| crystal | symmetry | system | method | remark | result |
|---|---|---|---|---|---|
| SbAsO4 | P21/m | (011) surface, ending in Sb over O and 2 O | r²SCAN+rVV10 | - | outer atoms move out from slab middle (Sb) -0.31 Å |
| Te3SeO8 | P-1 | - | r²SCAN+rVV10 | - | formation energy -1.04 eV/atom |
| 3C-SiC | F-43m | Si on C's site, in the growth that favours it most | r²SCAN with HSE06 band edges | - | formation energy with Fermi level at valence band top (charge +1) 3.12 eV; formation energy with Fermi level at valence band top (charge 0) 3.71 eV |
| S₂Sc₂Te | Immm, #71 | Te vacancy, Δμ at the growth limit of lowest defect ΔHf | r²SCAN+rVV10 with HSE06 band edges | further charges may be stable | formation energy with Fermi level at valence band top (charge +2) 0.40 eV; formation energy with Fermi level at valence band top (charge +1) 1.82 eV; formation energy with Fermi level at valence band top (charge 0) 3.33 eV |
| AlSr₂ | C2/m, #12 | (001)-oriented surface, Sr-terminated, with Sr and Al beneath | r2SCAN | - | work function 2.52 eV |
| fcc rhodium | - | Ga in dilute solid solution | r2SCAN | it replaces Rh | heat of solution from its element -1.24 eV; heat of solution at saturation 0.22 eV; change of volume 0.2 Å³ per solute atom; strongest binding with a neighbouring vacancy 0.00 eV |
| ordered Hf₀.₅Zr₀.₅O₂ | P2₁, #4 | - | r2SCAN | - | nearest neighbours (Hf–O) 2.03 Å; nearest neighbours (Zr–O) 2.04 Å |
| Mg₂N₃Nb | C2/c, #15 | Nb vacancy | r²SCAN with HSE06 band edges | further charges may be stable | transition level above valence band (+3/+1) 0.89 eV; transition level below conduction band (+3/+1) 1.42 eV; transition level above valence band (+1/-4) 1.55 eV; transition level below conduction band (+1/-4) 0.76 eV; transition level above valence band (-4/-5) 2.28 eV; transition level below conduction band (-4/-5) 0.03 eV |
| L12 AgCu₃ | Pm3̄m, #221 | (100)-oriented surface, terminated by 2 Cu, with CuAg beneath | r2SCAN | - | work function 4.49 eV |
| ordered Ga₀.₂₅Al₀.₇₅N | Pmn2₁, #31 | N interstitial, Δμ at the growth limit of lowest defect ΔHf | r²SCAN with HSE06 band edges | - | formation energy with Fermi level at valence band top (charge +3) 3.13 eV; formation energy with Fermi level at valence band top (charge +2) 3.08 eV; formation energy with Fermi level at valence band top (charge +1) 3.55 eV; formation energy with Fermi level at valence band top (charge 0) 5.80 eV; formation energy with Fermi level at valence band top (charge -1) 8.38 eV; formation energy with Fermi level at valence band top (charge -2) 14.13 eV |
| zinc-blende gallium arsenide | - | Be incorporated on the Ga sublattice neighboring the Ga vacancy | r2SCAN | Be_Ga–v_Ga can rearrange into a lower defect | transition level above valence band (-1/-2) 0.27 eV; transition level above valence band (-2/-3) 0.51 eV; transition level above valence band (-3/-4) 1.04 eV |
| BaCaO₉P₂V | P2₁/c, #14 | (102̄)-oriented surface, Ba-terminated, with O beneath | r²SCAN+U | - | outer atoms move out from slab middle (Ba) -0.38 Å |